Computed values

ScMoO4 in C2/m
functional: r²SCAN
high-frequency dielectric constant: 6.49

TlScOF2 in P4/mmm
functional: r²SCAN
high-frequency dielectric constant: 4.16
minimum optical vibrational frequency: 25 cm^-1
highest Γ-point phonon frequency including LO–TO splitting: 679 cm^-1
maximum refractive index n over all polarization directions: 2.13
max. principal BEC of Sc: 6.02 e

Tl2ThSnTe4 in P2/c
functional: r²SCAN
high-frequency dielectric constant: 12.32

Li2SeO4·H2O in P2_1
functional: r²SCAN
high-frequency dielectric constant: 2.35
frequency of the lowest-lying optic mode at the zone centre: 75 cm^-1
highest Γ-point phonon frequency including LO–TO splitting: 3675 cm^-1

cubic antiperovskite Mg3SbN
functional: r²SCAN
high-frequency dielectric constant: 10.37
frequency of the lowest-lying optic mode at the zone centre: 156 cm^-1
highest Γ-point phonon frequency including LO–TO splitting: 530 cm^-1
average polar-mode frequency ⟨ω⟩: 187 cm^-1

Cs2LiTlF6 in Fm-3m
functional: GGA-PBEsol
high-frequency dielectric constant: 2.67
frequency of the lowest-lying optic mode at the zone centre: 76 cm^-1
highest Γ-point phonon frequency including LO–TO splitting: 425 cm^-1
Reststrahlen band width (Re ε < 0) within 30–330 cm⁻¹: 151 cm^-1
lowest IR-active phonon frequency: 84 cm^-1

TlGeCl3 in R3c
functional: r²SCAN
high-frequency dielectric constant: 3.66
frequency of the lowest-lying optic mode at the zone centre: 30 cm^-1
highest Γ-point phonon frequency including LO–TO splitting: 309 cm^-1
average polar-mode frequency ⟨ω⟩: 46 cm^-1

Rb2KAu3Sb2 in R-3m
functional: r²SCAN
high-frequency dielectric constant: 8.32

Ra2YSbO6 in Fm-3m
functional: r²SCAN
high-frequency dielectric constant: 4.03

Ba2HfTiO6 in Fm-3m
functional: r²SCAN
high-frequency dielectric constant: 5.04
frequency of the lowest-lying optic mode at the zone centre: 123 cm^-1
highest Γ-point phonon frequency including LO–TO splitting: 786 cm^-1
average polar-mode frequency ⟨ω⟩: 144 cm^-1

stibnite (Sb2S3) in Pnma
functional: r²SCAN
high-frequency dielectric constant: 9.95
frequency of the lowest-lying optic mode at the zone centre: 20 cm^-1
highest Γ-point phonon frequency including LO–TO splitting: 350 cm^-1
average polar-mode frequency ⟨ω⟩: 55 cm^-1
observed: electronic permittivity 7.2 (orthorhombic, in the basal plane)

potassium fluoborate (KBF4) in F-43m
functional: r²SCAN
high-frequency dielectric constant: 1.71
minimum optical vibrational frequency: -82 cm^-1
highest Γ-point phonon frequency including LO–TO splitting: 1155 cm^-1